First-principles data

According to PET-OMat-S (machine-learned potential), CoCu2 (P-62m, no. 189) has an elastic modulus C44 of 14.53 GPa and a VRH Poisson's ratio of 0.379.

At the DFT-PBEsol level, Ni3Zn3Ge (R-3m) shows a room-temperature resistivity of 17.1 micro-ohm cm.

At the r2SCAN+D3(BJ) level, POF (P21) shows a V/N of 15.1 Å³ per atom.

According to PET-OMat-S (machine-learned potential), NaAlAsH (P6_3mc, no. 186) has a lowest optical phonon frequency at Γ (imaginary shown as negative) of 53.08 cm-1.